DFT results

Compound & Space group & Case & Method & Remark & Result \\
\hline
β-TaNO & P21/c & -0.8% biaxial strain in the (010) plane & r2SCAN+D3(BJ)-ATM+SOC & - & energy relative to the unstrained cell 2.206 meV/atom; mean in-plane stress, positive in tension -4.184 GPa \\
hawleyite (cadmium sulfide) & - & under biaxial strain of +3% in the (111) plane, other dimensions fixed & DFT (PBEsol) & - & energy relative to the unstrained cell 17.00 meV/atom; mean in-plane stress, positive in tension 3.737 GPa \\
ScAlN2 & R3m & -2% biaxial strain in the (11-20) plane & DFT (PBEsol) & - & energy relative to the unstrained cell 9.999 meV/atom; mean in-plane stress, positive in tension -6.292 GPa \\
4H-Ag & P63/mmc & -2.4% uniaxial strain along [11-20] & r2SCAN+D3(BJ) & doubtful & energy relative to the unstrained cell 3.668 meV/atom \\
Rb2HfCl2I4 & C2/m & +1% strain applied along the [100] axis & r2SCAN meta-GGA & - & energy relative to the unstrained cell 0.251 meV/atom; uniaxial stress, positive in tension 0.202 GPa \\
HfSeH2 & R-3m & under biaxial strain of -3% in the (0001) plane, other dimensions fixed & rev-vdW-DF2 & - & energy relative to the unstrained cell 20.04 meV/atom; mean in-plane stress, positive in tension -8.916 GPa \\
ordered In0.5Al0.5P & P3m1 & -0.75% strain applied along the [0001] axis & GFN1-xTB (tight binding) & - & energy relative to the unstrained cell 0.493 meV/atom; uniaxial stress, positive in tension -0.888 GPa \\
zinc-blende magnesium selenide & F-43m & biaxial ε_∥ = -1.5%, (110) plane & PET-MAD-S 1.6 (machine-learned potential) & - & energy relative to the unstrained cell 3.174 meV/atom; mean in-plane stress, positive in tension -1.227 GPa \\
cubic CsYbCl3 & - & +0.8% strain applied along the [110] axis & r2SCAN meta-GGA & - & energy relative to the unstrained cell 0.225 meV/atom; uniaxial stress, positive in tension 0.279 GPa \\
InGa2N2As & Imm2 & biaxial ε_∥ = +0.75%, (001) plane & MACE-MPA-0 (machine-learned potential) & doubtful: it relaxed to a cell whose proportions differ from the given one's by over 8% & energy relative to the unstrained cell 0.438 meV/atom; mean in-plane stress, positive in tension 0.569 GPa \\
In6NP4As & R3 & biaxial ε_∥ = -1%, (0001) plane & SevenNet-l3i5+D3(BJ) (machine-learned potential) & - & energy relative to the unstrained cell 1.701 meV/atom; mean in-plane stress, positive in tension -1.154 GPa \\
BaLa2SnO6 & R3 & +1.5% strain applied along the [0001] axis & r2SCAN+SOC & - & energy relative to the unstrained cell 0.802 meV/atom; uniaxial stress, positive in tension 1.024 GPa \\